Simulation summary

Within HSE06 on r2SCAN geometries, selenium-doped c-BN (F-43m) (Se on 6.25% of N sites, 5.3×10²¹ Se atoms per cm³) (without spin-orbit coupling, periodic arrangement of neutral dopant atoms, undoped bulk r2SCAN cell dimensions) (remark: this method missed its lab check) is found to have an electron optical effective mass of 0.449 m_0 and a ħω_p of 4.04 eV.

GaSb (space group F-43m) doped with Se to 1.1×10²¹ cm⁻³ (6.25% substitution of Sb) (without spin-orbit coupling, r2SCAN+rVV10 cell size and shape kept as before doping, periodically spaced neutral dopants) was studied in TASK on r2SCAN geometries (remark: the same calculation in HSE06 missed its lab check; the band is ill-defined at some k-points; the mass is rough, as the band is strongly mixed; the sampled k-points may miss some valleys), where its electron optical effective mass equals 0.220 m_0 and its ħω_p equals 2.63 eV.

H_O-doped rutile-type GeO2 (P42/mnm) at 2.08% O-site occupancy (1.5×10^21 cm^-3) (without spin-orbit coupling, periodic arrangement of neutral dopant atoms, undoped bulk r2SCAN cell dimensions) was studied in LAK on r2SCAN geometries (remark: the same calculation in HSE06 missed its lab check; the mass is rough, as the band is strongly mixed), where its electron optical effective mass equals 0.828 m_0 and its ħω_p equals 1.58 eV.

Zr-doped α-Ga2O3 (R-3c) with 6.25% of the Ga sites substituted (2.6×10²¹ cm⁻³) (without spin-orbit coupling, periodic arrangement of neutral dopant atoms, undoped bulk r2SCAN cell dimensions) was studied in r²SCAN (remark: the same calculation in HSE06 missed its lab check; the mass is rough, as the band is strongly mixed), where its electron optical effective mass equals 0.792 m_0 and its ħω_p equals 2.12 eV.